Simulation summary

AuScO2 in R-3m, rhombohedral | PET-OMat-S (machine-learned potential) | elastic constant C44 12.83 GPa | Poisson's ratio (Hill average) 0.373
WZrSe4 in P-6m2, hexagonal | optB88-vdW | elastic constant C44 7.28 GPa | Poisson's ratio (Hill average) 0.296
InTe in P-6m2, hexagonal | revPBE+D3 | elastic constant C44 14.96 GPa
FeRhGe in P-62m, hexagonal | SevenNet-l3i5 (machine-learned potential) | elastic constant C44 58.48 GPa | Poisson's ratio (Hill average) 0.389 | longitudinal speed of sound in a polycrystal 5.097 km/s | transverse speed of sound in a polycrystal 2.169 km/s | elastic Debye temperature 299.6 K